First-principles data

- MoSe₂/PtTeSe heterobilayer: r2SCAN+rVV10 with HSE06 band edges Ec(MoSe₂) - Ec(PtTeSe) 0.624 eV
- MoSe₂/PtSe₂ heterobilayer: r2SCAN+rVV10 with HSE06 band edges Ec(MoSe₂) - Ec(PtSe₂) 0.248 eV
- CdCl2 on Bi2Se3: r2SCAN+rVV10 with HSE06 band edges Ec(CdCl₂) - Ec(Bi₂Se₃) 1.86 eV
- MoTe2 on PbBi2Te4: r2SCAN+rVV10 with HSE06 band edges (remark: unreliable, as it has next to no gap) Ec(MoTe₂) - Ec(PbBi₂Te₄) 1.18 eV
- SrFI/InSe heterobilayer: r2SCAN+rVV10 with HSE06 band edges Ec(SrFI) - Ec(InSe) 2.28 eV
- MgAl₂S₄/PdSe₂ heterobilayer: r2SCAN+rVV10 with HSE06 band edges Ec(MgAl₂S₄) - Ec(PdSe₂) 0.748 eV
- ZrSeS on Mo0.5W0.5S2: r2SCAN+rVV10 with HSE06 band edges Ec(ZrSeS) - Ec(Mo₀.₅W₀.₅S₂) -0.823 eV
- WSi₂N₄/PbI₂ heterobilayer: r2SCAN+rVV10 with HSE06 band edges Ec(WSi₂N₄) - Ec(PbI₂) 1.30 eV
- SnSb₂Te₄/WSTe heterobilayer: r2SCAN+rVV10 with HSE06 band edges Ec(SnSb₂Te₄) - Ec(WSTe) -1.35 eV
- In2Se3-tet/PtTeSe heterobilayer: r2SCAN+rVV10 with HSE06 band edges Ec(In₂Se₃-tet) - Ec(PtTeSe) 0.451 eV
- CH/BiClTe heterobilayer: r2SCAN+rVV10 with HSE06 band edges Ec(CH) - Ec(BiClTe) 3.34 eV
- SnO/PtTeS heterobilayer: r2SCAN+rVV10 with HSE06 band edges Ec(SnO) - Ec(PtTeS) 2.55 eV
- Ca(OH)₂/PbI₂ heterobilayer: r2SCAN+rVV10 with HSE06 band edges Ec(Ca(OH)₂) - Ec(PbI₂) 3.28 eV
- MgCl₂/HfS₃ heterobilayer: r2SCAN+rVV10 with HSE06 band edges Ec(MgCl₂) - Ec(HfS₃) 2.87 eV
- SiH/MgAl₂S₄ heterobilayer: r2SCAN+rVV10 with HSE06 band edges Ec(SiH) - Ec(MgAl₂S₄) 0.268 eV
- Sb₂Te₂Se/SnS heterobilayer: r2SCAN+rVV10 with HSE06 band edges Ec(Sb₂Te₂Se) - Ec(SnS) -1.38 eV
- SbI₃/HfSSe heterobilayer: r2SCAN+rVV10 with HSE06 band edges Ec(SbI₃) - Ec(HfSSe) 0.740 eV
- GaTe/MoTe₂ heterobilayer: r2SCAN+rVV10 with HSE06 band edges Ec(GaTe) - Ec(MoTe₂) 0.185 eV
- MoSe₂/ZrSSe heterobilayer: r2SCAN+rVV10 with HSE06 band edges Ec(MoSe₂) - Ec(ZrSSe) 1.08 eV
- MoₓW₁₋ₓSe₂ (x = 0.5)/WSSe heterobilayer: r2SCAN+rVV10 with HSE06 band edges Ec(Mo₀.₅W₀.₅Se₂) - Ec(WSSe) -0.339 eV
- CdCl2 on In2Se3-up: r2SCAN+rVV10 with HSE06 band edges Ec(CdCl₂) - Ec(In₂Se₃-up) 1.84 eV
- SnS₂/MgPSe₃ heterobilayer: r2SCAN+rVV10 with HSE06 band edges Ec(SnS₂) - Ec(MgPSe₃) -1.36 eV
- PtTeS on GeSe: r2SCAN+rVV10 with HSE06 band edges (remark: unreliable, as it has next to no gap) Ec(PtTeS) - Ec(GeSe) -1.50 eV
- SrFI on MoSTe: r2SCAN+rVV10 with HSE06 band edges Ec(SrFI) - Ec(MoSTe) 1.45 eV
- PtSe₂/ZrNCl heterobilayer: r2SCAN+rVV10 with HSE06 band edges Ec(PtSe₂) - Ec(ZrNCl) 0.429 eV
- WSSe/MoₓW₁₋ₓS₂ (x = 0.25) heterobilayer: r2SCAN+rVV10 with HSE06 band edges Ec(WSSe) - Ec(Mo₀.₂₅W₀.₇₅S₂) 0.558 eV
- LaOBr on BiI3: r2SCAN+rVV10 with HSE06 band edges Ec(LaOBr) - Ec(BiI₃) 2.28 eV
- LaOCl/MgPSe₃ heterobilayer: r2SCAN+rVV10 with HSE06 band edges Ec(LaOCl) - Ec(MgPSe₃) 1.39 eV
- WTeS on WSe2: r2SCAN+rVV10 with HSE06 band edges Ec(WTeS) - Ec(WSe₂) -0.839 eV
- MgBr₂/SnSe heterobilayer: r2SCAN+rVV10 with HSE06 band edges Ec(MgBr₂) - Ec(SnSe) 0.976 eV
- BN/ZrNBr heterobilayer: r2SCAN+rVV10 with HSE06 band edges Ec(BN) - Ec(ZrNBr) 3.39 eV
- LaOBr/WTeS heterobilayer: r2SCAN+rVV10 with HSE06 band edges Ec(LaOBr) - Ec(WTeS) 2.01 eV